Formula & Space group & System & Method & Result \\
\hline
Cl & Cmce & +2.25% uniaxial strain along [100] & DFT-LDA & electron effective mass 1.79 m₀ \\
Cu5AgNi2 & C2/m & - & HSE03 & calculated band gap Eg 0.0 eV \\